Computed values

SevenNet-l3i5 (machine-learned potential) run on MoP2 (molybdenum diphosphide) in C2/m, monoclinic, under an applied pressure of 3 GPa (remark: without LO-TO splitting) finished: highest zone-center phonon = 425 cm-1